First-principles data

Formula; Method; Remark; Shortest distance to an F atom at the transition state of the lowest-barrier hop [Å]; Height above the topmost atom of the clean surface at the saddle point of the lowest-barrier hop [Å]; Hirshfeld spin moment (absolute value) of the diffusing adatom at the top of the lowest hopping barrier [μ_B]
one Mg atom adsorbed on Si(111) with each topmost Si atom capped by a single F; r2SCAN+rVV10; an idealized termination; 2.00; 1.14; 0.81